DFT results

InPd2 in #62, (010) surface plane, 4.2 Å slab by MS-B86bl -> theoretical band gap 0.00 eV
anti-B-sesquioxide-type magnesium nitride in #12 by r2SCAN meta-GGA -> theoretical band gap 2.14 eV [lab value: Mg3N2 (anti-bixbyite, Ia-3): band gap 2.8 eV]
wolframite indium tantalate in #13, (001) surface plane, 7.8 Å slab by HSEsol -> theoretical band gap 4.22 eV
alumina (Al2O3) in #15, (010) surface plane, 8.6 Å slab by r²SCAN+D3(BJ)-ATM -> theoretical band gap 4.19 eV [lab value: bulk Al2O3 (phase not stated): band gap 8.8 eV]
BaSi2 in P6/mmm, (10-11) surface, 14.5 Å film by HSE06 hybrid DFT -> theoretical band gap 0.00 eV [lab value: bulk BaSi2 (orthorhombic, BaSi2 type, Pnma): band gap 1.3 eV (300 K, indirect; one of two listed values)]
Rh3Sn in Pm-3m, (111) surface, 6.8 Å film by rev-vdW-DF2 -> theoretical band gap 0.00 eV
La2AsSe in I41/amd by DFT (PBEsol) -> theoretical band gap 0.00 eV
CuSeY2 in #63 by HSE06 hybrid DFT -> theoretical band gap 0.00 eV